DFT results

We ran r²SCAN+rVV10 on alpha-Cs2CdI4 (P21/m) and found that its mean Cs on-site force constant is 20 N/m, its mean Cd on-site force constant is 89 N/m and its mean I on-site force constant is 42 N/m.
When colquiriite-type LiCaGaF<sub>6</sub> (at 300 K) is calculated with DFT (r2SCAN), the lattice thermal conductivity (k<sub>L</sub>) is 4.0 W/m-K, the lattice thermal conductivity κ<sub>l</sub> in the absence of isotopic disorder is 4.0 W/m-K, the lattice contribution to the thermal conductivity with 100 nm grains is 3.2 W/m-K, the thermal diffusivity due to phonons is 1.4 mm²/s, the constant-volume heat capacity is 2.85 MJ/(m³ K) and the heat-capacity-weighted anharmonic phonon linewidth as a percentage of frequency is 4.1.